Compound & Space group & System & Method & Remark & Enthalpy of formation [eV atom⁻¹] \\
\hline
Zr$_2$TaSe$_6$ & R$\bar{3}$, rhombohedral & - & r2SCAN+rVV10 & doubtful: it includes the strain energy of another functional's geometry & -1.32 \\
LaYCoIn & Cmc2$_1$, orthorhombic & - & DFT-PBEsol & - & -0.29 \\
BaRhBiO6 & P312 & - & DFT-r2SCAN & doubtful: it includes the strain energy of another functional's geometry & -1.42 \\
V$_6$CrMo$_3$Al$_2$ & I4mm, tetragonal & - & DFT-HSE06 & - & -0.09 \\
Zn3AsPO8 & P1 & - & vdW-DF-cx & doubtful: it includes the strain energy of another functional's geometry & -1.78 \\
Ba$_2$SiS$_4$ & P2$_1$/m, monoclinic & - & DFT-PBEsol & - & -1.69 \\
NbTe$_2$ & P6$_3$/mmc, hexagonal & nanosheet, 1-layer-thick film & rVV10 & - & -0.23 \\
MgCo3Al2 & P4/mmm & - & DFT-r2SCAN & doubtful: it includes the strain energy of another functional's geometry & -0.29 \\
GaAlSbP & Pm & - & DFT-r2SCAN & doubtful: it includes the strain energy of another functional's geometry & -0.37 \\
GdOs2Si2 & I4/mmm & - & DFT-r2SCAN & doubtful: it includes the strain energy of another functional's geometry & -0.76 \\
Mg4RuRhIrAu & P2/m & - & optB88-vdW & doubtful: it includes the strain energy of another functional's geometry & -0.37 \\
Pb4Se3Te & Fmmm & - & PET-OMat-S (machine-learned potential) & - & -0.52 \\